- F-terminated α-cristobalite SiO2(101) (4.9 F nm⁻²), etch step (*O)3SiF + CF2(g) → (*O)2SiF-CF2-*O (CF2 inserting into the Si-O back bond), 1.63 nm² cell: r2SCAN+rVV10 (remark: this method missed its lab check on barriers) Ea (from the adsorbed state) 0.52 eV, transition-state energy relative to the separated reactants 0.27 eV, backward barrier 1.01 eV, overall barrier height (largest energy of any state relative to any preceding state) 0.52 eV